| Compound | Symmetry | Case | Method | Remark | log10 of the vacancy-to-host-atom ratio at which half of the iodine is trapped at 100 °C | log10 of the vacancy-to-host-atom ratio at which half of the iodine is trapped at 400 °C | log10 of the vacancy-to-host-atom ratio at which half of the iodine is trapped at 800 °C |
|---|---|---|---|---|---|---|---|
| cubic IrAl | Pm3̄m, cubic | V_Ir–I complex | RPBE on rescaled r2SCAN geometries | not checked against measurements; the real crystal is probably full of vacancies, unlike this ideal one; the small cell strains the interstitial, raising its energy | -77.6 | -42.9 | -26.8 |